DFT results

At the HSE06 level, the (N_i–N_i) defect complex in wurtzite GaN (space group P63mc) (charge +1, spin 1/2, about C1 symmetry, nucleus: Ga with 4 N at 1.91 to 1.95 Å, 2.73 Å from the atom with the most spin) (remark: the isotropic part lacks core polarization) shows an A_iso(⁶⁹Ga) of 72.6 MHz and a b(⁶⁹Ga) (axial hf term, A∥ = a + 2b) of 6.62 MHz.